Simulation summary

GGA-PBE gives CuAlO2 (P3m1) (remark: doubtful) a density of states N(E) averaged over approximately E_F ± 0.2 eV of 0.288 states/eV per atom.

r²SCAN+D3(BJ) gives In3AlP3As (#47) a density of states N(E) averaged over approximately E_F ± 0.2 eV of 0.498 states/eV per atom.

GGA-PBE predicts that MgRuO3 (#148) (at the lattice parameters of MgFeO3) has a density of states N(E) averaged over approximately E_F ± 0.2 eV of 0.781 states/eV per atom, a spin polarization P close to the Fermi level of 9.07 % and a max. atomic spin moment m_s of 0.334 μ_B.

PBE+D3(BJ) gives gallium monotelluride (#194) (at the lattice parameters of GaSe) a density of states N(E) averaged over approximately E_F ± 0.2 eV of 0.056 states/eV per atom.

r2SCAN meta-GGA predicts that W2IrNi (#47) has a density of states N(E) averaged over approximately E_F ± 0.2 eV of 0.650 states/eV per atom and an average Fermi velocity of 4.069 10⁵ m/s.

rev-vdW-DF2 gives Ge2As2O5 (#164) a density of states N(E) averaged over approximately E_F ± 0.2 eV of 0.055 states/eV per atom.

GGA-PBE predicts that Pb2CGe (#186) (+1.2% uniaxial deformation along [1-100]) has a density of states N(E) averaged over approximately E_F ± 0.2 eV of 0.398 states/eV per atom, an elastic strain energy of 0.474 meV per atom and a uniaxial stress (+ tensile, − compressive) of 0.541 GPa.

GGA-PBE gives CoPt3Ge4 (#6) (ε_biax = +1.5% in the (001) plane) (remark: doubtful: the average over energy may be far from the value at the Fermi level itself, and can even change the other way) a density of states N(E) averaged over approximately E_F ± 0.2 eV of 0.366 states/eV per atom.

DFT-LDA gives PtNiGeSi (#6) a density of states N(E) averaged over approximately E_F ± 0.2 eV of 0.274 states/eV per atom.

GGA-PBE gives Li3Au (Fm-3m) a density of states N(E) averaged over approximately E_F ± 0.2 eV of 0.331 states/eV per atom and an average Fermi velocity of 7.138 10⁵ m/s.

GGA-PBEsol predicts that L12 TiCo3 (Pm-3m) has a density of states N(E) averaged over approximately E_F ± 0.2 eV of 1.324 states/eV per atom, an average Fermi velocity of 2.307 10⁵ m/s, a spin polarization P close to the Fermi level of -42.26 %, a max. atomic spin moment m_s of 0.915 μ_B, a ħω_p (directional average) of 5.032 eV and a mean ρ_0 × λ over crystal directions of 6.569 10⁻¹⁶ Ω m².

GGA-PBEsol predicts that LiRu2Tl (I4/mmm) has a density of states N(E) averaged over approximately E_F ± 0.2 eV of 1.318 states/eV per atom, an average Fermi velocity of 3.669 10⁵ m/s, a spin polarization P close to the Fermi level of -3.29 % and a max. atomic spin moment m_s of 0.689 μ_B.

GGA-PBEsol predicts that full-Heusler CrCo2Al (remark: doubtful) has a density of states N(E) averaged over approximately E_F ± 0.2 eV of 1.024 states/eV per atom.

DFT-LDA gives Cu3Zn2Al5 (#8) (+1.2% uniaxial deformation along [001]) a density of states N(E) averaged over approximately E_F ± 0.2 eV of 0.264 states/eV per atom, an elastic strain energy of 0.649 meV per atom and a uniaxial stress (+ tensile, − compressive) of 1.060 GPa.

PW91 predicts that SnSi2 (Fm-3m) has a density of states N(E) averaged over approximately E_F ± 0.2 eV of 0.605 states/eV per atom, an average Fermi velocity of 10.47 10⁵ m/s and a relative energy E_rel (reference: P-3m1 structure) of 551.4 meV per atom.

rSCAN predicts that CoPt2Al (R3m) (on the lattice of CoPt2Ni) has a density of states N(E) averaged over approximately E_F ± 0.2 eV of 0.542 states/eV per atom, an average Fermi velocity of 5.017 10⁵ m/s, a spin polarization P close to the Fermi level of -12.00 % and a max. atomic spin moment m_s of 1.608 μ_B.

GGA-PBEsol predicts that PtPd2IrSi4 (#6) has a density of states N(E) averaged over approximately E_F ± 0.2 eV of 0.225 states/eV per atom.

optB88-vdW gives SrPbNb2O6 (P4/mmm) a density of states N(E) averaged over approximately E_F ± 0.2 eV of 0.311 states/eV per atom.

GGA-PBEsol predicts that Ta2W2Mo (Fmm2) (-1.6% uniaxial strain along [001]) has a density of states N(E) averaged over approximately E_F ± 0.2 eV of 0.545 states/eV per atom, an elastic strain energy of 3.876 meV per atom and a uniaxial stress (+ tensile, − compressive) of -4.631 GPa.

GGA-PBE gives TiTa (P3m1) (at 6 GPa) a density of states N(E) averaged over approximately E_F ± 0.2 eV of 1.381 states/eV per atom.

LAK predicts that ZrTiWSi6 (#3) has a density of states N(E) averaged over approximately E_F ± 0.2 eV of 0.229 states/eV per atom.

AM05 predicts that TiMoN2 (#166) has a density of states N(E) averaged over approximately E_F ± 0.2 eV of 0.564 states/eV per atom and an average Fermi velocity of 5.213 10⁵ m/s.

WC predicts that a free-standing 2D crystal of TaMoS4 (in-plane strain: +1.6%, biaxial) has a density of states N(E) averaged over approximately E_F ± 0.2 eV of 0.403 states/eV per atom.

GGA-PBE predicts that hafnium(IV) carbide (#194) has a density of states N(E) averaged over approximately E_F ± 0.2 eV of 0.230 states/eV per atom.